[DFT-r2SCAN] orthorhombic Ta4Mo3Ir (Pmmm): density of states within about 0.2 eV of the Fermi level = 0.537 states/eV per atom
[DFT-PBEsol] C54 TiGe2, (010) plane strained biaxially by +0.5%: density of states within about 0.2 eV of the Fermi level = 0.365 states/eV per atom, energy relative to the unstrained cell = 0.875 meV/atom, mean in-plane stress, positive in tension = 1.796 GPa
[DFT-r2SCAN] tetragonal RuTi3Al4 (P4/mmm), fixed RuCu3Al4 cell: density of states within about 0.2 eV of the Fermi level = 0.721 states/eV per atom, elastic constant C11 = 382.0 GPa, elastic constant C12 = 103.8 GPa, elastic constant C13 = 264.1 GPa, elastic constant C33 = 249.0 GPa, elastic constant C44 = 152.2 GPa
[DFT-PBEsol] monoclinic PTeSe3 (P2_1/m), at a pressure of 6 GPa (remark: doubtful): density of states within about 0.2 eV of the Fermi level = 0.451 states/eV per atom
[rev-vdW-DF2] trigonal Pt2ZnGe2 (P-3m1), at a pressure of 8 GPa: density of states within about 0.2 eV of the Fermi level = 0.405 states/eV per atom
[MS-PBEl] SrCu2PbSb2 (P-3m1): density of states within about 0.2 eV of the Fermi level = 0.201 states/eV per atom
[DFT-r2SCAN] orthorhombic WMoRuCu (Pmm2), at a pressure of 10 GPa: density of states within about 0.2 eV of the Fermi level = 0.683 states/eV per atom, mean Fermi velocity = 4.302 10⁵ m/s
[DFT-PBEsol] tetragonal Ag2CoNiAl4 (P4mm): density of states within about 0.2 eV of the Fermi level = 0.324 states/eV per atom, spin polarisation near the Fermi level = 6.72 %, shear modulus (Hill average) = 50.54 GPa, Young's modulus (Hill average) = 134.8 GPa, elastic constant C11 = 208.8 GPa, elastic constant C12 = 88.25 GPa
[DFT-PBEsol] monoclinic HfTa3N4 (C2/m): density of states within about 0.2 eV of the Fermi level = 0.308 states/eV per atom
[HSE12] tetragonal RuNi6Cu (P4/mmm) (remark: doubtful: it relaxed to a cell whose proportions differ from the given one's by over 8%): density of states within about 0.2 eV of the Fermi level = 0.299 states/eV per atom, spin polarisation near the Fermi level = -44.64 %, largest spin moment on one atom = 2.117 μB
[DFT-r2SCAN] CoAg4Cu3 (P3m1), +1.5% biaxial strain in the (10-10) plane, other dimensions held: density of states within about 0.2 eV of the Fermi level = 0.387 states/eV per atom, spin polarisation near the Fermi level = -27.60 %, largest spin moment on one atom = 2.082 μB, energy relative to the unstrained cell = 4.852 meV/atom, mean in-plane stress, positive in tension = 3.692 GPa
[vdW-DF3-opt2] cubic CdO (Fm-3m), (001) plane strained biaxially by -1%: density of states within about 0.2 eV of the Fermi level = 0.198 states/eV per atom, mean Fermi velocity = 2.261 10⁵ m/s, energy relative to the unstrained cell = 1.783 meV/atom, mean in-plane stress, positive in tension = -2.142 GPa
[DFT-HSE06] B1 CdTe, +1.6% strain applied along the [001] axis: density of states within about 0.2 eV of the Fermi level = 0.319 states/eV per atom, mean Fermi velocity = 5.160 10⁵ m/s, energy relative to the unstrained cell = 1.183 meV/atom, uniaxial stress, positive in tension = 1.071 GPa
[DFT-r2SCAN] tetragonal LaRuFeSi2 (I-4m2): density of states within about 0.2 eV of the Fermi level = 0.502 states/eV per atom, shear modulus (Hill average) = 75.77 GPa, Young's modulus (Hill average) = 187.5 GPa, elastic constant C11 = 245.2 GPa, elastic constant C12 = 108.8 GPa, elastic constant C13 = 67.99 GPa
[BEEF-vdW] hexagonal NbS (P-6m2), biaxially strained by +2% in the (10-10) plane, cell otherwise fixed: density of states within about 0.2 eV of the Fermi level = 0.699 states/eV per atom, mean Fermi velocity = 5.229 10⁵ m/s, energy relative to the unstrained cell = 15.40 meV/atom, mean in-plane stress, positive in tension = 7.724 GPa
[r2SCAN-L] rhombohedral CuIn2Bi (R3m), (0001) plane strained biaxially by +2.4%: density of states within about 0.2 eV of the Fermi level = 0.407 states/eV per atom, mean Fermi velocity = 9.321 10⁵ m/s